Formula, Space group, System, Theory, Remark, "Initial-state shift in P 2p core-electron binding energy (ΔCEBE) from its perfect-crystal value, for a single atom 4.4 Å from the defect center [eV]", "In 3d ΔBE (initial state, defective minus perfect crystal, 2-atom average at 4.5 Å from the defect center) [eV]", "In 3d ΔBE (initial state, defective minus perfect crystal, 4-atom average at 5.4 Å from the defect center) [eV]", "Initial-state shift in In 3d core-electron binding energy (ΔCEBE) from its perfect-crystal value, for a single atom 6.1 Å from the defect center [eV]"
zinc-blende InP, F-43m, "Sn on In's site next to a vacancy of In, charge -2", r2SCAN, "such values missed their lab check, which had only other elements; one k-point can split like atoms by about 0.3 eV", 0.01, -0.62, -0.64, -0.61